Computed values

YAl3P2N2 (Cm)
functional: DFT (PBE)
N–neighbour distance averaged over the 2 closest atoms: 1.943 Å
P–neighbour distance averaged over the 2 closest atoms: 2.350 Å